Computed values

Calculations on Sn on Ga's site next to a vacancy of O in beta-Ga2O3 (space group C2/m) (on the Ga site with 4 O neighbours at a mean 1.84 Å and the O site with 3 Ga neighbours at a mean 1.91 Å, net spin 1 μB at charge +2 and 0 μB at charge +1, in a metastable form at charge +2) with HISS (remark: one charge is never the lowest (negative U); the pair isn't bound at some charges; this method missed its lab check) yield a transition level above valence band (+2/+1) of 1.78 eV and a transition level below conduction band (+2/+1) of 3.61 eV.
With HSE06 on r2SCAN geometries, we obtain for interstitial Pt in amorphous Al2O3 (averaged over the lowest-energy site in each cell) (remark: not checked against measurements; a learned potential made the glass) a transition level above valence band (+3/+2) of 0.49 eV, a transition level above valence band (+2/0) of 2.43 eV and a transition level above valence band (0/-1) of 4.65 eV.
With HSE06, we obtain for interstitial Ag in α-TeO2 (space group P41212) (remark: a lower state may be missing; less sure for a partly filled d or f shell; a charge may not be stable; the carriers may be the host's own; the host's gap may be too narrow; this method missed its lab check) a transition level above valence band (+3/+2) of 0.10 eV and a transition level below conduction band (+3/+2) of 4.10 eV.
Calculations on B on Sn's site in Zn2SnO4 (space group P4122) with DD-RSH-CAM (remark: the host's gap may be too wide; this method missed its lab check) yield a transition level above valence band (+2/0) of 2.00 eV, a transition level below conduction band (+2/0) of 2.78 eV, a transition level above valence band (0/-1) of 2.60 eV and a transition level below conduction band (0/-1) of 2.18 eV.